DFT results

Task: estimate the HSE06 result for Zr_i diffusion in monoclinic HfO2 (q=+4) (remark: this method missed its lab check).
Answer: E_mig for diffusion along [1 0 0] 2.29 eV

Task: estimate the HSE06 on a learned potential's paths result for silver vacancy migration in Ba2Ag2NiO2Se2 in I4/mmm (ion charge: 1, path: the easiest).
Answer: migration energy 0.15 eV